Crystal & System & Functional & Remark & Core-level O 1s binding-energy shift (relative to its element's mean in the defect-free film) [eV] \\
\hline
amorphous InGaZnO4 (cooled at 270 K/ps) & O atom (neighbours Ga at 1.88 Å (which has 3 O), Zn at 2.07 Å (4 O), In at 2.34 Å (6 O), In at 2.39 Å (5 O); 2.88 Å from the defect) at an O vacancy holding one H (charge +1; as H on metal; the missing O was bonded to 1 In and 2 Ga; nearest metals Ga at 1.8 Å, Ga at 2.0 Å, In at 2.5 Å, In at 3.2 Å and Zn at 3.2 Å) & r2SCAN ΔSCF & not checked against measurements; a learned potential made the glass; includes a lasting rearrangement of the glass; without the cell's charged background, about 0.2 eV higher per unit of positive charge & 0.47 \\